At the HSE06 level, cubic Ir<sub>7</sub>Co (space group Fm-3m) shows a N(E) within ~0.4 eV of E<sub>F</sub> of 0.556 states/eV per atom, a DOS spin polarization near E<sub>F</sub> of -8.02 % and a largest local magnetic moment (spin contribution) of 2.442 μ_B.

According to r²SCAN, orthorhombic In<sub>3</sub>AlPAs<sub>3</sub> (space group Pmm2) has a V/N of 26.2 A^3/atom.

According to r²SCAN, neutral V<sub>Ge</sub> (next to 7 Ge, 2 Si, 2 Ti and 3 W) in monoclinic WTiSiGe<sub>3</sub> (space group C2) (36-atom cell, from the pure elements) has an energy of formation of 0.59 eV.

According to LDA, tetragonal YPd<sub>9</sub>In<sub>2</sub> (space group P4/mmm) has a N(E) within ~0.4 eV of E<sub>F</sub> of 0.708 states/eV per atom.

At the r²SCAN level, Ta substituting for Zr in Mg2ZrTiN4 (space group P2/m) (1 in 4) shows a computed largest energy gap near the Fermi level of 0.926 eV and a computed highest occupied to lowest unoccupied eigenvalue gap of 0.000 eV.

At the GGA-PBEsol level, neutral V<sub>S</sub> (4-fold site) in monoclinic RbAlS<sub>2</sub> (space group C2) (32-atom cell) shows an average displacement of first-nearest-neighbor atoms away from the defect site of -0.164 Å and a largest displacement of a host atom of 0.438 Å.

According to GGA-PBEsol, triclinic Mg<sub>4</sub>Cd<sub>4</sub>S<sub>2</sub>AsTe<sub>5</sub> (space group P1) (close pair) has a pair interaction energy (negative = attractive) of -0.802 eV.

According to HSE06, tetragonal Sc<sub>4</sub>CoNi<sub>3</sub>(110) surface (space group P4/mmm) (6.6 Å film) has a computed band-gap energy of 0.00 eV.

At the LDA level, Mo<sub>Pt</sub> in A15 Ti<sub>3</sub>Pt (1 in 8) (remark: doubtful: it includes the strain energy of another functional's geometry) shows a substitution energy of 2.92 eV.

According to PET-OMAD-S (machine-learned potential), neutral V<sub>Mg</sub> in tetragonal CaMgP (space group I4/mmm) (30-atom cell, from the pure elements) has an energy of formation of 0.59 eV.

According to HSE06, orthorhombic Y<sub>2</sub>Ir<sub>3</sub>PtSi<sub>4</sub> (space group C222) has a N(E) within ~0.4 eV of E<sub>F</sub> of 0.319 states/eV per atom.

According to mBEEF, S<sub>Te</sub> (site 3 of 4) in monoclinic Hg<sub>2</sub>Zn<sub>3</sub>SeTe<sub>4</sub> (space group Cm) (1 in 12) (remark: doubtful: it includes the strain energy of another functional's geometry) has a substitution energy of -0.05 eV.